Simulation summary

MACE-MPA-0 (machine-learned potential) run on orthorhombic Li4BaMgSi2 [Pmm2] (remark: doubtful: it relaxed to a cell whose proportions differ from the given one's by over 8%) finished: lowest Γ-point phonon frequency excluding acoustic modes (imaginary reported as negative) = -63.67 cm⁻¹
GGA-PBEsol run on orthorhombic Cd3HgSe4 [Cmmm] finished: average volume per atom = 22.8 Å³/atom
GGA-PBE run on cubic La2FeSnO6 [Fm-3m], under 10 GPa pressure finished: near-Fermi-level density of states (DOS, window half-width ≈ 0.2 eV) = 0.591 states/eV per atom, near-E_F spin polarization = -93.90 %, largest single-site spin moment (m_max) = 3.315 μB
rev-vdW-DF2 run on trigonal Sn2Ga2O5 [P-3m1] finished: density = 6.577 g/cm^3, mean nearest-neighbor separation = 2.185 angstrom, cell length a = 3.132 angstrom, c = 13.58 angstrom, average of the 6 shortest interatomic distances from the Sn site = 2.489 angstrom
r2SCAN meta-GGA run on trigonal SnGeSi2O8 [P3], under 2 GPa pressure (remark: doubtful) finished: directional harmonic mean hole mass ⟨1/m_h*⟩⁻¹ = 2.358 mₑ
GGA-PBE run on tetragonal YScAlN3 [I4mm] finished: conduction-band effective mass = 0.22 mₑ
rVV10 run on monoclinic lutetium tantalate (LuTaO4) [P2/c] (remark: doubtful: it includes the strain energy of another functional's geometry) finished: relative energy E_rel (reference: P-4m2 structure) = -169.1 meV per atom
GGA-PBEsol run on tetragonal MgZnO2 [P4/mmm], under uniaxial strain of -4.5% in the [100] direction finished: total (electronic + ionic) dielectric constant = 16.0